DFT results

Q: What does r²SCAN give for Mg$_{4}$ScO$_{5}$ in R$\bar{3}$m?
A: The optical transmission window width above the lowest-energy plasmon is 4.12 eV, the width of the photon-energy range with indefinite permittivity is 1.05 eV, the C* is 30, the L* is 63, the CIELAB a* is -17 and the CIELAB yellow-blue coordinate b* is 25.

Task: estimate the r2SCAN with the coupling to phonons result for Ni$_{3}$ZnN in P6$_{3}$/mmc.
Answer: linear specific heat coefficient γ$_{el}$ (r2SCAN, incl. any SOC correction) 20.23 mJ/(mol K²)

Q: What does DD-r2SCANH with spin-orbit coupling give for ZnAl$_{2}$SiN$_{4}$ in Pmn2$_{1}$?
A: The DD-r2SCANH minimum direct gap minus fundamental gap is 0.14 eV.

Q: What does r2SCAN+rVV10 give for the (100) surface of CuHg2GaTe4 in Pmn21?
A: The E$_{surf}$ is 0.31 J/m2.

Task: estimate the r²SCAN result for Cs$_{2}$Se$_{2}$S in Pmn2$_{1}$.
Answer: theoretical density 4.05 g/cc, energy above the convex hull of competing phases 0 meV atom⁻¹ and cohesive energy E$_{c}$ 2.87 eV atom⁻¹

Task: estimate the r²SCAN result for SrAg6Al4Ge2O12 in Cm.
Answer: G 61 GPa and tensile modulus 160 GPa

Q: What does r²SCAN give for the (112) surface of CsCdIBr2 in P4/mmm?
A: The E$_{surf}$ is 0.12 J/m2.

Q: What does r²SCAN give for Rb$_{10}$Pt$_{9}$S$_{14}$ in P6$_{3}$/mmc?
A: The heat of formation is -0.91 eV atom⁻¹.

Q: What does r²SCAN give for Tl$_{2}$Zn$_{3}$Se$_{4}$ in Pmc2$_{1}$?
A: The B$_{0}$ is 36 GPa.

Q: What does r2SCAN+rVV10, quasi-harmonic to first order give for NiSeS in F$\bar{4}$3m?
A: The α$_{L}$ (directional avg., 300 K, r2SCAN+vdW) is 4.5 ppm/°C, the linear thermal expansivity α averaged from 300 K to 1000 K using the r2SCAN meta-GGA is 4.5 ppm/°C, the mode-averaged Grüneisen parameter at room temperature calculated with the r²SCAN functional is 0.37 and the α$_{V}$ B$_{T}$ (300 K, r²SCAN) is 0.76 MPa/K.

Task: estimate the Boltzmann equation in PET-MAD, on a structure that the potential relaxed and DFT didn't, with O's mass set to 32 result for Y2O2Te in I4/mmm (temperature: 300, grain: 20, mass of: O, mass: 32.0).
Answer: κ$_{ph}$,avg (grain size 20 nm, T = 300 K, MLIP-BTE, mass of one species changed) 5.80 W m-1 K-1

Task: estimate the r²SCAN result for Y$_{4}$Sn$_{2}$Se$_{5}$ in Immm (wavelength: 555, thickness: 200).
Answer: CIELAB yellow-blue coordinate b* -8, C* 8, solar absorptance of a flat surface 62 %, daylight transmittance at a film thickness of 200 nm 1 %, width of the photon-energy range with indefinite permittivity 0.56 eV and reflectance contrast between polarisations at 555 nm 12 points

Q: What does DD-RSH-CAM with spin-orbit coupling give for BeGa$_{4}$S$_{7}$ in C2?
A: The calculated bandgap is 3.86 eV.

Q: What does r²SCAN give for CuAl$_{3}$As$_{2}$Te$_{2}$ in P$\bar{4}$m2?
A: The calculated bandgap is 1.08 eV.

Q: What does r²SCAN give for a Nb$_{4}$NiGe(103) slab in I422 (NSP calculation)?
A: The vacuum work function is 4.06 eV.

Task: estimate the G0W0 with spin-orbit coupling result for lanthanum metaborate (LaB$_{3}$O$_{6}$) in P6$_{3}$.
Answer: calculated bandgap 8.93 eV

Task: estimate the r2SCAN+rVV10 result for a Cs$_{2}$CdGeTe$_{4}$(011) slab in Pca2$_{1}$ (remark: perhaps lowered by a distortion).
Answer: E$_{surf}$ 0.35 J/m2

Task: estimate the a photodiode's simulation (drift-diffusion, with HSE06's gap and AMSET on r2SCAN's bands) result for Ga$_{7}$GeAs$_{3}$S$_{4}$ in Pm (wavelength: 530, thickness: 600, diameter: 10, bias: 0.5, gap: HSE06, bands: semilocal).
Answer: photodiode 3 dB bandwidth 58.27 GHz, QE (λ = 530 nm) 92 %, bandwidth-efficiency product 53.49 GHz and saturation current density J$_{sat}$ 9295.8 A/cm²

Q: What does r2SCAN+rVV10 give for Bi$_{2}$Sb in Imma?
A: The average volume per atom is 34.1 Å³ per atom.

Q: What does r²SCAN give for Fe3Ir2TeS12 in P21/m?
A: The calculated bandgap is 0.29 eV.

Q: What does Boltzmann transport at a constant relaxation time (r2SCAN's bands fitted to HSE06's, with spin-orbit coupling) give for RbNbSe$_{3}$ in P2$_{1}$2$_{1}$2$_{1}$ (temperature: 600, bands: hse06, doping: 19)?
A: The thermoelectric power from the band structure alone for 10¹⁹ electrons/cm³ at 600 K is -440 uV/K, the m*$_{cond}$ (10¹⁹ electrons/cm³, 600 K) is 1.25 mₑ, the complexity factor at 600 K under 10¹⁹ cm⁻³ electron doping is 1.4, the peak thermoelectric power factor (PF) for electrons at 600 K with a constant relaxation time of 10 fs is 14.1 μW/(cm K²), the peak thermoelectric power factor (PF) for electrons along the most favorable axis at 600 K with a constant relaxation time of 10 fs is 39.1 μW/(cm K²) and the ratio of the maximum n-type power factor along the best axis to the worst-axis power factor at the same carrier concentration and 600 K is 37.6.

Q: What does r²SCAN give for Cr$_{3}$TiN$_{4}$ in P$\bar{6}$m2?
A: The site magnetic moment (max.) is 1.07 μ_B, the spontaneous magnetization is 0.00 T, the Fermi-level spin polarization magnitude is 0.00 % and the energy by which FM order is favored over the best competing order is -5 meV per magnetic atom.

Q: What does HSE06 give for K$_{3}$LiCuSiAs$_{3}$ in P$\bar{6}$?
A: The calculated bandgap is 0.71 eV.

Q: What does r²SCAN give for RbK7Ta8O24 in Pm-3m?
A: The average volume per atom is 12.8 Å³ per atom.

Task: estimate the r2SCAN+rVV10 result for ordered Mg$_{0.5}$Hg$_{0.5}$SiAs$_{2}$ in I$\bar{4}$.
Answer: B$_{0}$ 69 GPa

Q: What does HSE06 give for Na$_{3}$V$_{5}$O$_{14}$ in P$\bar{1}$?
A: The calculated bandgap is 3.69 eV.

Task: estimate the HSE06 result for Pb$_{2}$TiVO$_{6}$ in I4mm.
Answer: calculated bandgap 3.33 eV

Task: estimate the r²SCAN result for Sc3S4 in I-43d.
Answer: calculated bandgap 0.00 eV

Task: estimate the r2SCAN+U result for La$_{3}$Co$_{2}$NbO$_{9}$ in P2$_{1}$/c.
Answer: B$_{0}$ 151 GPa

Task: estimate the r²SCAN result for TaSiAs in P4/nmm.
Answer: B$_{0}$ 170 GPa

Task: estimate the HSE06 result for ordered In$_{0.2}$Al$_{0.8}$N in Cc.
Answer: lattice thermal conductivity κ$_{a}$ at room temperature (Boltzmann transport, HSE06 hybrid functional) 73.80 W m-1 K-1, κ$_{ph}$,b (300 K, HSE06 BTE) 69.11 W m-1 K-1, lattice thermal conductivity along the c axis at room temperature (BTE, HSE06) 67.27 W m-1 K-1, phonon mean free path at 50% cumulative lattice thermal conductivity at room temperature (BTE, HSE06) 830.4 nm, mean lattice contribution to the thermal conductivity at room temperature with all elements monoisotopic (Boltzmann equation, HSE06) 70.17 W m-1 K-1 and four-phonon scattering fraction for heat-carrying phonons at room temperature (BTE, HSE06) 2.0 %

Task: estimate the HSE06 result for wolframite indium orthoniobate.
Answer: calculated lowest direct bandgap 4.94 eV